DFT results

crystal  space group  system  measured  functional  computed smallest direct gap [eV]
SnPb2SiO8  C2/m  -  -  B3LYP  1.479
Sr2CaO3  P-3m1  -  -  HSE  5.065
Te1 Zn1  -  -1.2% uniaxial strain parallel to [001]  unstrained Te1 Zn1 (zinc blende, F-43m): band gap 2.25 eV  r²SCAN  1.772
Cu2 S4 Si1 Zn1  Pmn21, #31  +0.75% uniaxial strain parallel to [001]  unstrained Cu2 S4 Si1 Zn1 (wurtz-stannite, Pmn21): smallest direct gap 3.39 eV (single crystal, E perpendicular to c, extrapolated to 0 K, piezoreflectance)  HSE  2.702